Q: What does r2SCAN with HSE06 band edges give for fluorine substituting for oxygen (F$_\text{O}$) in PdSeO$_4$ (No. 15) (Wyckoff position 8f (0.18, 0.08, 0.78)) (remark: further charges may be stable)?
A: The zero-phonon transition energy for electron capture by the q = 0 defect is 1.78 eV, the reorganization energy for electron capture by the q = 0 defect is 0.32 eV, the avg. phonon energy (e⁻ capture at q = 0) is 55 meV, the S (Huang–Rhys, lower bound) for e⁻ capture at q = 0 is 5.7, the classical barrier for electron capture by multiphonon emission at a center of charge 0 is 1.69 eV and the free-to-bound emission peak (radiative electron capture, initial q = 0) is 1.46 eV.

Q: What does DFT-r2SCAN give for a self-trapped electron in β-ZnP2 (P21/c) (remark: no self-trapped carrier was found)?
A: The self-trapping energy is 0.00 eV.

Q: What does r2SCAN with HSE06 band edges give for carbon substituting for oxygen (C$_\text{O}$) in AgIn(SO$_4$)$_2$ (No. 12) (Wyckoff position 4i (0.25, 0, 0.44), at the chemical potential limit that most favours the defect)?
A: The E$_f$(q = +2, E$_F$ = E$_{VBM}$) is 2.96 eV, the E$_f$(q = +1, E$_F$ = E$_{VBM}$) is 4.41 eV, the E$_f$(q = 0, E$_F$ = E$_{VBM}$) is 5.92 eV, the E$_f$(q = -1, E$_F$ = E$_{VBM}$) is 8.98 eV and the E$_f$(q = -2, E$_F$ = E$_{VBM}$) is 12.24 eV.

Q: What does r2SCAN+rVV10 with HSE06 band edges give for phosphorus substituting for nitrogen (P$_\text{N}$) in h-BN?
A: The number of unpaired electrons (q = +1) is 1, the number of unpaired electrons (q = 0) is 0.00, the number of unpaired electrons (q = -1) is 1 and the number of unpaired electrons (q = -2) is 0.00.

Task: estimate the DFT-HSE06 result for MoS$_2$ (No. 187).
Answer: calculated monolayer band gap 2.16 eV

Task: estimate the DD-RSH-CAM result for Se on P's site in Cu4SnP10 (R3m) (site 9b at 0.16 0.84 0.83).
Answer: (+/0) thermodynamic transition level above the valence band edge 0.97 eV and donor ionization energy (+/0) 0.01 eV

Task: estimate the DFT-r2SCAN result for an isolated Cu solute atom in BaIn$_4$ (No. 139) (remark: it replaces In; with a chemical potential of -0.3 eV for the replaced atom).
Answer: enthalpy of solution from the pure element 0.07 eV

Task: estimate the r2SCAN+U result for a random alloy of V1.5Al0.5O3 (C2/c).
Answer: avg. NN spacing (V–O) 2.02 angstrom and avg. NN spacing (Al–O) 1.94 angstrom

Task: estimate the DFT-r2SCAN result for an isolated Ti solute atom in L10 FePt (remark: it replaces Fe).
Answer: ΔH$_{sol}$ at saturation -0.01 eV, misfit volume ΔV 2.4 Å³ per solute atom and magnetic moment m of the solute -0.5 μ_B

Task: estimate the r2SCAN with HSE06 band edges result for manganese substituting for strontium (Mn$_\text{Sr}$) in alpha-SrCN$_2$ (remark: further charges may be stable).
Answer: number of unpaired electrons (q = +2) 3, number of unpaired electrons (q = +1) 4, number of unpaired electrons (q = 0) 5 and number of unpaired electrons (q = -2) 3

Q: What does r2SCAN with HSE06 band edges give for nickel substituting for magnesium (Ni$_\text{Mg}$) in double perovskite La$_2$MgGeO$_6$ (remark: further charges may be stable)?
A: The number of unpaired electrons (q = +2) is 0.00, the number of unpaired electrons (q = 0) is 2 and the number of unpaired electrons (q = -2) is 0.00.

Q: What does DFT-HSE06 give for a (021)-oriented surface of KBaFeO$_3$ (No. 64) (Ba-terminated, with O beneath, from the bulk band edges)?
A: The CBM depth below vacuum is -0.38 eV.

Task: estimate the DFT-r2SCAN result for an isolated Zr solute atom in face-centered cubic Rh (remark: it replaces Rh).
Answer: enthalpy of solution from the pure element -2.35 eV, ΔH$_{sol}$ at saturation 0.61 eV, misfit volume ΔV 6.2 Å³ per solute atom and binding energy E$_b$ of the most strongly bound adjacent solute–vacancy pair 0.06 eV

Q: What does DFT-r2SCAN give for a (001)-oriented surface of Ag$_2$S$_2$O$_7$ (No. 2) (terminated by half a layer of O, with half a layer of O and S beneath)?
A: The outward shift δz of outer O atoms with respect to mid-slab is -0.12 angstrom.

Q: What does DFT-r2SCAN give for a (100)-oriented surface of SrAu$_3$Al$_2$ (No. 62) (Au-terminated, with Sr beneath)?
A: The outward shift δz of outer Au atoms with respect to mid-slab is -0.19 angstrom.

Q: What does DFT-r2SCAN give for a (001)-oriented surface of ErGa (No. 63) (ErGa-terminated, with ErGa beneath)?
A: The outward shift δz of outer Er atoms with respect to mid-slab is -0.09 angstrom and the outward shift δz of outer Ga atoms with respect to mid-slab is -0.06 angstrom.

Q: What does DFT-HSE06 give for a (001)-oriented surface of Sb$_4$(P$_2$Se$_6$)$_3$ (No. 14) (Se-terminated, with Se beneath, from the bulk band edges)?
A: The E$_{vac}$ − E$_{VBM}$ is 6.08 eV.

Q: What does r2SCAN with HSE06 band edges give for aluminum substituting for zinc (Al$_\text{Zn}$) in LiNbO3-type ZnGeO$_3$ (growth conditions giving the lowest defect formation energy)?
A: The E$_f$(q = +1, E$_F$ = E$_{VBM}$) is -2.80 eV and the E$_f$(q = 0, E$_F$ = E$_{VBM}$) is 0.86 eV.

Q: What does DFT-HSE06 give for palladium substituting for zinc (Pd$_\text{Zn}$) in wurtzite ZnO?
A: The zero-phonon transition energy for electron capture by the q = +1 defect is 1.31 eV, the reorganization energy for electron capture by the q = +1 defect is 0.77 eV, the avg. phonon energy (e⁻ capture at q = +1) is 64 meV and the classical barrier for electron capture by multiphonon emission at a center of charge +1 is 0.09 eV.

Q: What does DFT-r2SCAN give for a (001)-oriented surface of BaCa$_2$Ge$_3$O$_9$ (No. 2) (O-terminated, with 2 O beneath)?
A: The scalar surface stress ½ Tr f (positive if tensile) is 0.5 N/m.

Task: estimate the r2SCAN+rVV10 result for a (010)-oriented surface of SnS (No. 19) (terminated by half a layer of Sn, with Sn beneath, from the bulk band edges).
Answer: CBM depth below vacuum 3.63 eV
Experiment gives SnS (Pnma) an electron affinity of 3.65 eV (single crystal, 300 K, XPS and IPES).

Task: estimate the DFT-HSE06 result for a (10-2)-oriented surface of triclinic NbS$_3$ (S-terminated, with half a layer of S and S beneath, from the bulk band edges).
Answer: CBM depth below vacuum 4.20 eV

Task: estimate the r2SCAN+rVV10 result for a neutral missing lead atom (V$_\text{Pb}$) in beta-PbO (No. 57) (Pb-rich chemical potentials).
Answer: ΔM$_{tot}$ 0.0 μ_B

Q: What does r2SCAN with HSE06 band edges give for Cr on Ca's site in SrCaSi (Pnma)?
A: The number of unpaired electrons (q = +2) is 2, the number of unpaired electrons (q = +1) is 3, the number of unpaired electrons (q = 0) is 4 and the number of unpaired electrons (q = -1) is 5.